| Compound | Case | Method | Remark | Result |
|---|---|---|---|---|
| rutile-phase TiO2 with 1 zinc substituted for titanium and 1 interstitial zinc for every 8 formula units | most stable configuration found, fully relaxed cell, P1 symmetry | r2SCAN+rVV10 | not checked against measurements; functionals give different forms of the rutile cell | effective coordination number (ECN) of zinc 4.6; maximum atomic displacement of O relative to its ideal position 0.22 angstrom |
| a (001) superlattice of rock-salt MgO and ZnO | 2 and 2 cation planes in turn, stress-free, space group P4/nmm | r2SCAN+rVV10 | not checked against measurements | effective coordination number (ECN) of zinc 6; maximum atomic displacement of Zn relative to its ideal position 0.00 angstrom; maximum atomic displacement of O relative to its ideal position 0.02 angstrom |